Calculated properties

Within r2SCAN meta-GGA, an O atom (of a hydroxyl; neighbours Zn at 2.02 Å (which has 5 O), Zn at 2.14 Å (4 O), In at 2.40 Å (6 O); H at 0.989 Å; 0.99 Å from the defect) at interstitial H (charge -1; as a hydroxyl; nearest metals Zn at 2.4 Å, Zn at 2.4 Å, Zn at 2.5 Å, In at 2.7 Å and Ga at 2.8 Å) in a-InGaZnO4 (remark: not checked against measurements; a learned potential made the glass; metals trap two of the electrons, and in HSE06 such forms are almost never as stable as charge +1; includes a lasting rearrangement of the glass; without the cell's charged background, about 0.2 eV higher per unit of positive charge; with the core hole its sign may differ) is found to have an initial-state O 1s core-level shift (CLS) from the mean O binding energy in the defect-free film of 0.42 eV and an O 1s binding energy shift without final-state effects, relative to the same atom in the absence of the defect of 0.91 eV.
Within r2SCAN meta-GGA, an O atom (bonded to 1 In and 2 Ga; 3.37 Å from the defect) at interstitial H (charge -1; as a hydroxyl; nearest metals In at 2.5 Å, In at 2.6 Å, In at 2.6 Å, Ga at 2.9 Å and In at 3.0 Å) in amorphous multicomponent oxide with In, Ga and Zn cations in a mole ratio of 1:2:1 (remark: not checked against measurements; a learned potential made the glass; it may ionize in a larger cell; metals trap two of the electrons, and in HSE06 such forms are almost never as stable as charge +1; includes a lasting rearrangement of the glass; without the cell's charged background, about 0.2 eV higher per unit of positive charge; with the core hole its sign may differ) is found to have an initial-state O 1s core-level shift (CLS) from the mean O binding energy in the defect-free film of -0.20 eV and an O 1s binding energy shift without final-state effects, relative to the same atom in the absence of the defect of -0.10 eV.